Formula & Symmetry & Theory & Remark & Result \\
\hline
LiBa$_{2}$As$_{2}$ & C2/m & r²SCAN+rVV10 & - & distance to the next valence band 0.13 eV \\
YP$_{2}$O$_{7}$ & Pa$\bar{3}$ & DFT-r2SCAN & - & bulk modulus 89 GPa \\
ordered Cs$_{0.5}$Rb$_{2}$Na$_{0.5}$Bi & P$\bar{6}$m2 & r²SCAN+rVV10 & - & reflectance (450 nm) 30 %; reflectance (550 nm) 33 %; reflectance (633 nm) 32 %; reflectance (650 nm) 30 % \\
Sr3CrN3 & P63/m & DFT-r2SCAN & - & interband ε2 (3 eV) 2.8; interband ε2 (5 eV) 7.8 \\
MgIrPdAl & F$\bar{4}$3m & DFT-r2SCAN & - & mean Bader charge (Mg) 1.62 e; mean Bader charge (Ir) -2.38 e; mean Bader charge (Pd) -1.23 e; mean Bader charge (Al) 1.99 e \\
Rb$_{2}$Sn(OH)$_{6}$ & R$\bar{3}$ & DFT-r2SCAN & - & shear modulus 13.3 GPa; Young's modulus 35.1 GPa; Poisson ratio 0.32; density 3.81 g/cm³; hydrostatic bulk modulus 31.8 GPa; universal anisotropy index 1.8 \\
K(H2SeO3)(HSeO3) & P21/c & r²SCAN+rVV10 shifted to the HSE06 gap & - & onset of direct absorption at 1 per μm 6.00 eV; calculated onset above band gap 0.05 eV; onset of direct absorption at 10 per μm 6.09 eV; direct absorption at 589 nm 0.00 per μm; efficiency of an ideal solar cell 0.5 μm thick by direct absorption 0.0 % \\
Zn2Rh5U & I4/mmm & DFT-r2SCAN & - & field gradient Vzz (Zn) -0.87 ×10²¹ V/m²; field gradient's asymmetry (Zn) 0.00; quadrupole coupling size (Zn) 2.57 MHz; highest NQR line (Zn) 0.770 MHz \\
Mg$_{6}$PtAu & R$\bar{3}$m & DFT-r2SCAN & - & calculated band gap with spin-orbit coupling 0.00 eV \\
CuAlTeSe & Cc & GW (G₀W₀@r²SCAN) & - & quasiparticle weight at valence top 0.73; quasiparticle weight at conduction bottom 0.79 \\
BaZn2F7 & P21/c & DFT-r2SCAN & - & mean Bader charge (Ba) 1.77 e; mean Bader charge (Zn) 1.64 e; mean Bader charge (F) -0.72 e \\
VPd$_{6}$Al & P4/mmm & DFT-r2SCAN & - & field gradient Vzz (V) -1.73 ×10²¹ V/m²; field gradient's asymmetry (V) 0.00; quadrupole coupling size (V) 2.17 MHz; highest NQR line (V) 0.465 MHz; field gradient Vzz (Al) 0.08 ×10²¹ V/m²; field gradient's asymmetry (Al) 0.00 \\
Ir$_{8}$Zn & I4/mmm & DFT-r2SCAN & - & nearest neighbours (Ir–Ir) 2.65 Å; nearest neighbours (Ir–Zn) 2.71 Å \\
Sr2Mg3AlSn4 & P-4m2 & DFT-r2SCAN & - & elastic constant (C11) 51.1 GPa; elastic constant (C12) 49.8 GPa; elastic constant (C13) 24.5 GPa; elastic constant (C33) 86.6 GPa; elastic constant (C44) 21.8 GPa; elastic constant (C66) 14.9 GPa \\
CsGaH2 & Pnma & DFT-r2SCAN & - & hole mass (along b) 0.095 m_e; hole mass (along c) 2.8 m_e; hole mass (along a) 3.6 m_e \\
Sc$_{3}$Ni$_{8}$Zn & R3m & DFT-r2SCAN & - & volume 13 Å³/atom \\
Sc$_{4}$Sb$_{2}$PSe & P2/m & DFT-r2SCAN & - & volume 22 Å³/atom \\
Mg15Fe & P-6m2 & DFT-r2SCAN & - & states at the Fermi level per eV per atom of its element (Fe 3d) 1.71 \\
HoHTe & P$\bar{6}$m2 & DFT-r2SCAN & - & electrons per atom (filled shells, Ho 5d) 2.1; electrons per atom (filled shells, H 1s) 1.2; band centre from the valence band top (filled shells, H 1s) -3.61 eV; electrons per atom (filled shells, Te 5s) 1.6; band centre from the valence band top (filled shells, Te 5s) -11.02 eV; electrons per atom (filled shells, Te 5p) 4.4 \\
CaYPd5Ge2 & P4/mmm & DFT-r2SCAN & - & reflectance (450 nm) 47 %; reflectance (550 nm) 58 %; reflectance (633 nm) 66 %; reflectance (650 nm) 67 % \\
Cs$_{2}$Ag$_{2}$PbF$_{6}$ & C2/m & DFT-r2SCAN & - & hole mass (at 12° from the normal to the ab plane) 2.2 m_e; hole mass (along b) 3.1 m_e; hole mass (at 12° from a) 7.9 m_e \\
Ba$_{3}$La$_{2}$YTe$_{6}$ & C2/m & r²SCAN+rVV10 & - & mean Bader charge (Ba) 1.28 e; mean Bader charge (La) 1.58 e; mean Bader charge (Y) 1.77 e; mean Bader charge (Te) -1.46 e \\
Y$_{2}$Sc$_{2}$BCl$_{5}$ & C2/m & DFT-r2SCAN & - & mean Bader basin volume (Y) 15.7 Å³; mean Bader basin volume (Sc) 11.5 Å³; mean Bader basin volume (B) 23.3 Å³; mean Bader basin volume (Cl) 30.3 Å³ \\
Mg$_{3}$IrAl$_{3}$Ge$_{2}$ & P$\bar{6}$2m & DFT-r2SCAN & - & unscreened plasma energy of free electrons 5.26 eV; least unscreened plasma energy over polarisations 5.04 eV; lowest plasmon 16.65 eV; sunlight absorbed by an opaque piece 46 %; daylight through a 10 nm film 21 %; width of hyperbolic range 0.00 eV \\
Pd$_{15}$PtIn$_{4}$ & P4/mmm & DFT-r2SCAN & - & states at the Fermi level per eV per atom of its element (Pd 4d) 0.90; states at the Fermi level per eV per atom of its element (Pt 5d) 1.72; states at the Fermi level per eV per atom of its element (In 5s) 0.13; states at the Fermi level per eV per atom of its element (In 5p) 0.14 \\
La5In2Si2 & Cmce & DFT-r2SCAN & - & electrons per atom (filled shells, In 5p) 2.0; band centre from the Fermi level (filled shells, In 5p) -1.10 eV; electrons per atom (filled shells, Si 3p) 2.9; band centre from the Fermi level (filled shells, Si 3p) -2.02 eV \\
TmMo2SbO9 & C2/c & DFT-HSE06 & 4f levels left out & calculated least direct gap 4.25 eV; calculated band gap with spin-orbit coupling 4.19 eV; calculated least direct gap with spin-orbit coupling 4.24 eV \\
Cu$_{4}$AuAl & C2/m & DFT-r2SCAN & - & mean Bader basin volume (Cu) 12.6 Å³; mean Bader basin volume (Au) 19.8 Å³; mean Bader basin volume (Al) 7.7 Å³ \\
MgAg$_{2}$Zn$_{2}$ & P4/mbm & DFT-r2SCAN & - & plasma frequency 5.87 eV; rms Fermi velocity 10.5 ×10⁵ m/s; resistivity times mean free path 16.3 ×10⁻¹⁶ Ω m²; lowest plasma frequency 5.71 eV; highest plasma frequency 5.95 eV; resistivity times mean free path along best axis 15.8 ×10⁻¹⁶ Ω m² \\
Ag2NdGe2 & I4/mmm & DFT-r2SCAN & - & reflectance (450 nm) 46 %; reflectance (550 nm) 46 %; reflectance (633 nm) 47 %; reflectance (650 nm) 48 % \\
YZrIn$_{6}$ & P4/mmm & DFT-r2SCAN & - & permittivity at 633 nm (ε1) -5.7; permittivity at 633 nm (ε2) 28 \\
Sc$_{4}$MgPdAl$_{2}$ & R$\bar{3}$m & DFT-r2SCAN & - & field gradient Vzz (Mg) -0.49 ×10²¹ V/m²; field gradient's asymmetry (Mg) 0.00; quadrupole coupling size (Mg) 2.34 MHz; highest NQR line (Mg) 0.703 MHz; field gradient Vzz (Pd) 4.92 ×10²¹ V/m²; field gradient's asymmetry (Pd) 0.00 \\